Computed values

Formula & Space group & Case & Method & Remark & Result \\
\hline
Zn0.625Mg0.375GeAs2 & I-42d, no. 122 & random solid solution & HSE06 hybrid DFT & - & Eg to the CB edge at the BZ-boundary k-point (0.5, 0.5, 0) 1.48 eV \\
Ba3Te2O9 & P6_3/mmc, no. 194 & K substituting for Ba, Wyckoff position 4f (1/3, 2/3, 0.56), most favorable growth conditions for the defect & r²SCAN with HSE06 band edges & further charges may be stable & formation energy (charge 0, Fermi level at VBM) 1.79 eV; formation energy (charge -1, Fermi level at VBM) 2.65 eV \\